Compound; Symmetry; Case; Method; Remark; Result
Ag-Cu-Au compound Ag2CuAu9; C2/m, #12; -; PBEsol; -; cell volume per atom 16.5 Å³/atom
Mn2GeAl; P4/mmm, #123; -; r2SCAN; doubtful: it includes the strain energy of another functional's geometry; E_f 0.06 eV per atom
sodium thallium zinc phosphide (NaTlZn2P2); P-3m1, #164; -; PBEsol; -; "density ρ 5.440 g/cm³; average nearest-neighbor distance ⟨dNN⟩ 2.623 angstrom; unit-cell parameter a 3.997 angstrom; c 9.267 angstrom; mean Na-site bond distance (CN = 18) 3.444 angstrom"
indium gold phosphide (In3Au2P5); P4/mmm, #123; with the lattice vectors of In3Ga2P5; r2SCAN; -; mean density of states in a window of roughly ±0.2 eV centred on EF 0.443 states/eV per atom
BaRhO6Cl; P312, #149; -; MACE-MPA-0 (machine-learned potential); -; E_f -0.77 eV per atom
GdZn2SiGe; I4mm; -; PBEsol; -; "density ρ 7.302 g/cm³; average nearest-neighbor distance ⟨dNN⟩ 2.587 angstrom"
Co-Ni-Pt-Al compound Co2NiPtAl4; Pmm2, #25; -; HSE06; "doubtful; without LO-TO splitting"; ω_max(Γ) 367 cm⁻¹
Zr-Ta compound Zr2Ta5; I4/mmm, #139; -; EAM (force field); without LO-TO splitting; ω_max(Γ) 195 cm⁻¹
rock-salt tin telluride; Fm-3m, #225; +0.5% [111] uniaxial strain; r2SCAN; -; "median energy of optical excitations 1.440 eV; strain energy Es 0.118 meV per atom; uniaxial stress (+ tensile, − compressive) 0.244 GPa"
Pt-Ag-Au compound PtAg2Au2; Cm, #8; -; r2SCAN; -; "density ρ 15.83 g/cm³; average nearest-neighbor distance ⟨dNN⟩ 2.854 angstrom; unit-cell parameter a 9.065 angstrom; cell parameter along the b axis 4.097 angstrom; c 6.402 angstrom; cell angle beta (conventional cell) 134.8 deg"
SrMgNiPdSi2; P21/m, #11; -; HSE06; -; calculated VBM–CBM gap 0.00 eV
NbRu2Al; Fm-3m; -; HSE06; doubtful; calculated VBM–CBM gap 0.22 eV